Computed values

Formula & Case & Method & Remark & Result \\
\hline
reaction Ni(CH2CHCH2)(Cp)* → Ni(Cp)* + CH2CHCH2* on Ni/Si-terminated NiSi(111) precovered with 2.6 N(CH3)2 per nm² & supercell area of 1.16 nm² & RPBE//rev-vdW-DF2 & the layer rearranges into a higher form than its reference, and a lower one may exist; the barrier may be too high, as the path starts above the reactants' lowest state; the reactant is unbound in this method, so this means little & E$_{TS}$ − E$_{IS}$, with the adsorbed reactant as initial state 0.79 eV \\
CHCHCCHCHCHO(a) → CHCHCCHCHCO(a) + H(a) on the Rh(100) facet & - & rev-vdW-DF2 & this method missed its lab check & E$_{TS}$ − E$_{IS}$, with the adsorbed reactant as initial state 0.22 eV \\
MoO$_2$Br$_2$* dissociation to MoO$_2$Br* + Br* over Si-precovered, Si-terminated tetragonal MoSi$_2$(112) (16.9 adatoms/nm²) & supercell area of 1.24 nm² & rev-vdW-DF2 & this method missed its lab check on clean surfaces' barriers; the surface itself rearranges; the layer rearranges into a lower form than its reference; the layer has a lower arrangement that the search missed; counts from the reactant's rearranged layer; the top may be too high, as its layer is in a higher form than the reactant's & E$_{TS}$ − E$_{IS}$, with the adsorbed reactant as initial state 0.12 eV \\
*SiF$_2$CH$_3$ → *SiFCH$_3$ + *F on the Si/Ti-terminated Ti$_5$Si$_3$(0001) facet & - & RPBE//rev-vdW-DF2 & the program warned about an electronic state & E$_{TS}$ − E$_{IS}$, with the adsorbed reactant as initial state 1.09 eV \\
reaction IrCl(CO)3* → IrCl(CO)2* + CO* on Si-terminated IrSi(011) (axes b < a < c) precovered with 7.6 CH3 per nm² & supercell area of 1.57 nm² & RPBE//rev-vdW-DF2 & an adsorbed state may be short-lived; the layer rearranges into a higher form than its reference, and a lower one may exist; the reactant is unbound in this method, so this means little & E$_{TS}$ − E$_{IS}$, with the adsorbed reactant as initial state 2.73 eV \\
reaction acac* → CH3C(CH)O* + CH3CO* on Al-terminated NiAl(100) & acac: acetylacetonate & RPBE//rev-vdW-DF2 & the barrier may be too low, as DFT didn't follow the whole path & E$_{TS}$ − E$_{IS}$, with the adsorbed reactant as initial state 0.11 eV \\
decomposition of surface-bound BH$_3$ to surface-bound BH$_2$ and H on Ir(111) with 21.3 coadsorbed B atoms per nm² & supercell area of 1.03 nm² & rev-vdW-DF2 & this method missed its lab check on clean surfaces' barriers; the surface itself rearranges; the layer rearranges into a higher form than its reference, and a lower one may exist; the search may have missed a lower arrangement of the layer & E$_{TS}$ − E$_{IS}$, with the adsorbed reactant as initial state 0.31 eV; E$_a$,rev (from separately adsorbed products) 1.13 eV; apparent activation energy relative to the gas-phase reactant -2.04 eV \\
Ru(C$_6$H$_6$)(chd)* → Ru(cyclo[CCHCHCHCHCH])(chd)* + H* on the Ru(10-15) surface carrying 5.9 adsorbed CO per nm² & 1.69 nm² cell, chd: 1,3-cyclohexadiene & r²SCAN+rVV10//rev-vdW-DF2 & the same calculation in rev-vdW-DF2 missed its lab check on clean surfaces' barriers; an adsorbate's ring lies on the surface, and has nearly left its metal & E$_{TS}$ − E$_{IS}$, with the adsorbed reactant as initial state 0.67 eV \\
cyclo[C(CH$_3$)CH(SiI$_2$)CHCHCH]* splitting into (MeCp)* and SiI$_2$* on ScSi(010) (Sc/Si termination, axes c < a < b) & - & r²SCAN+rVV10//rev-vdW-DF2 & the same calculation in rev-vdW-DF2 missed its lab check; a reactant or product has no intact minimum & E$_{TS}$ − E$_{IS}$, with the adsorbed reactant as initial state 0.37 eV \\
reaction HCl* → Cl* + H* on Al/Cu-terminated η2-CuAl(001) (axes b < c < a) & - & RPBE//rev-vdW-DF2 & - & E$_{TS}$ − E$_{IS}$, with the adsorbed reactant as initial state 0.05 eV; apparent activation energy relative to the gas-phase reactant 0.07 eV \\
the reaction Mo((CH3)3CN)2Cl2* → Mo((CH3)3CN)2Cl* + Cl* on Mo(110) precovered with 11.4 H per nm² & 1.75 nm² cell & rev-vdW-DF2 & this method missed its lab check on clean surfaces' barriers; the barrier may be too high, as the path starts above the reactants' lowest state & E$_{TS}$ − E$_{IS}$, with the adsorbed reactant as initial state 0.56 eV; apparent activation energy relative to the gas-phase reactant -3.67 eV \\
the reaction Ni(CH2CHCH2)(Cp)* → Ni(CH2CHCH2)* + (Cp)* on Ni-terminated δ-Ni2Si(100) (axes b < a < c) & - & optB88-vdW//rev-vdW-DF2 & the same calculation in rev-vdW-DF2 missed its lab check; an adsorbate's ring lies on the surface, and has nearly left its metal; the saddle has no imaginary mode on a rigid slab & E$_{TS}$ − E$_{IS}$, with the adsorbed reactant as initial state 0.28 eV \\
the reaction W(CO)3* → W(CO)2* + CO* on W(110) & - & optB88-vdW//rev-vdW-DF2 & the same calculation in rev-vdW-DF2 missed its lab check; only an estimate, as no saddle converged & E$_{TS}$ − E$_{IS}$, with the adsorbed reactant as initial state 0.49 eV \\
CHNH(ads) → CH(ads) + NH(ads) on HfSi(210) (Si termination, cell axes b < c < a) & - & optB88-vdW//rev-vdW-DF2 & the same calculation in rev-vdW-DF2 missed its lab check & E$_{TS}$ − E$_{IS}$, with the adsorbed reactant as initial state 1.01 eV \\
the reaction CH3CHCHC* → CH2CHCHC* + H* on Pt(111) & - & r²SCAN+rVV10//rev-vdW-DF2 & the same calculation in rev-vdW-DF2 missed its lab check; the barrier may be too low, as DFT didn't follow the whole path & E$_{TS}$ − E$_{IS}$, with the adsorbed reactant as initial state 0.83 eV \\
reaction HCl* → Cl* + H* on Si-terminated PtSi(011) (axes b < a < c) precovered with 10.1 Si per nm² & supercell area of 1.58 nm² & rev-vdW-DF2 & this method missed its lab check on clean surfaces' barriers & E$_{TS}$ − E$_{IS}$, with the adsorbed reactant as initial state 0.05 eV; E$_a$,rev (from separately adsorbed products) 1.62 eV; apparent activation energy relative to the gas-phase reactant -0.29 eV; change in transition-state energy from the clean surface, with both energies relative to the gas -0.19 eV \\
*CH$_3$C(C)C(C)CH$_2$ → *CH$_2$C(C)C(C)CH$_2$ + *H on the Al/Ru-terminated RuAl(110) facet & - & rev-vdW-DF2 & this method missed its lab check & E$_{TS}$ − E$_{IS}$, with the adsorbed reactant as initial state 0.67 eV \\
bond scission in adsorbed CH$_3$Br yielding CH$_3$* + Br* on the Si/Ti-terminated (131) plane of the C54 polymorph of TiSi$_2$ (Miller indices for a < b < c) & - & rev-vdW-DF2 & this method missed its lab check & E$_{TS}$ − E$_{IS}$, with the adsorbed reactant as initial state 0.51 eV; apparent activation energy relative to the gas-phase reactant -0.48 eV \\
the reaction SiF2N(CH3)2* → SiFN(CH3)2* + F* on Si-terminated ZrSi2(021) (axes c < a < b) & - & rev-vdW-DF2 & this method missed its lab check & E$_{TS}$ − E$_{IS}$, with the adsorbed reactant as initial state 1.16 eV \\
SiH$_2$Cl$_2$* dissociation to SiH$_2$Cl* + Cl* over Si-precovered, Si-terminated tetragonal WSi$_2$(112) (14.5 adatoms/nm²) & supercell area of 1.24 nm² & r²SCAN+rVV10//rev-vdW-DF2 & the same calculation in rev-vdW-DF2 missed its lab check on clean surfaces' barriers; the surface itself rearranges; the layer rearranges into a lower form than its reference; an adsorbed state may be short-lived; the search may have missed a lower arrangement of the layer & E$_{TS}$ − E$_{IS}$, with the adsorbed reactant as initial state 0.58 eV \\
reaction CO2* → CO* + O* on Ru/Si-terminated CsCl-type RuSi(110) precovered with 6.2 CO per nm² & supercell area of 0.97 nm² & optB88-vdW//rev-vdW-DF2 & the same calculation in rev-vdW-DF2 missed its lab check on clean surfaces' barriers & E$_{TS}$ − E$_{IS}$, with the adsorbed reactant as initial state 0.32 eV; E$_a$,rev (from separately adsorbed products) 1.09 eV; change in transition-state energy from the clean surface, with both energies relative to the gas -0.05 eV \\
decomposition step of surface-bound cyclic C(CH$_3$)CH$_2$CH$_2$CH$_2$CH$_2$ to cyclic C(CH$_3$)CH$_2$CH$_2$CH$_2$CH plus adsorbed H on Hf/N-terminated HfN(100) & - & optB88-vdW//rev-vdW-DF2 & the same calculation in rev-vdW-DF2 missed its lab check & E$_{TS}$ − E$_{IS}$, with the adsorbed reactant as initial state 1.15 eV \\
*Si$_2$Cl$_6$ → *SiCl$_2$SiCl$_3$ + *Cl on the Co/Si-terminated CoSi$_2$(110) facet & - & r²SCAN+rVV10//rev-vdW-DF2 & the same calculation in rev-vdW-DF2 missed its lab check; DFT didn't follow the whole path & E$_{TS}$ − E$_{IS}$, with the adsorbed reactant as initial state 0.43 eV; apparent activation energy relative to the gas-phase reactant -0.24 eV \\
CH$_3$CCH* → CH$_2$CCH* + H* on the Al-terminated Ni$_2$Al$_3$(10-11) surface & - & optB88-vdW//rev-vdW-DF2 & the same calculation in rev-vdW-DF2 missed its lab check & E$_{TS}$ − E$_{IS}$, with the adsorbed reactant as initial state 1.16 eV; apparent activation energy relative to the gas-phase reactant -1.55 eV \\